Task: estimate the PET-OMat-S (machine-learned potential) result for In3Al2Sb4As (space group Imm2).
Answer: VRH shear modulus G 22.77 GPa, isotropic Young's modulus in the Voigt–Reuss–Hill (VRH) scheme 58.17 GPa, Voigt-Reuss-Hill Poisson ratio ν_VRH 0.277, empirically estimated Vickers hardness 3.438 GPa, speed of sound (longitudinal, polycrystalline) 3.873 km/s and transverse sound velocity v_t of the polycrystalline aggregate 2.150 km/s

Task: estimate the HSEsol result for Pt4MgGa5 (space group Cm) (+2% uniaxial strain along [001]).
Answer: DOS near E_F (about ±0.2 eV) 0.214 states/eV per atom, strain energy 2.903 meV/atom and uniaxial stress (tension positive) 2.759 GPa

Task: estimate the SevenNet-l3i5 (machine-learned potential) result for Sr2YO3 (space group P-3m1) (P3m1 order with 17% unlike pairs).
Answer: formation energy from the elements -2.72 eV per atom

Task: estimate the DFT-HSE06 result for Ni2Pt7 (space group Fmmm).
Answer: magnetization M 0.47 μB per atom

Q: What does DFT-r2SCAN give for Ni12AlAs3 (space group P4/mmm)?
A: The C33 is 288.1 GPa, the C44 is 95.37 GPa, the Voigt-Reuss-Hill Poisson ratio ν_VRH is 0.323, the speed of sound (longitudinal, polycrystalline) is 5.930 km/s, the transverse sound velocity v_t of the polycrystalline aggregate is 3.031 km/s and the elastic Debye temperature θ_D is 453.0 K.

Q: What does DFT-HSE06 give for Pd4Ni4Pt (space group I4/mmm)?
A: The calculated E_gap is 0.00 eV.

Q: What does MS2 give for Al4Nb3C6 (space group R-3m)?
A: The DOS near E_F (about ±0.4 eV) is 0.242 states/eV per atom.

Task: estimate the DFT (LDA) result for CsTlTcFCl5 (space group P4mm) (remark: doubtful: it includes the strain energy of another functional's geometry).
Answer: formation energy from the elements -1.56 eV per atom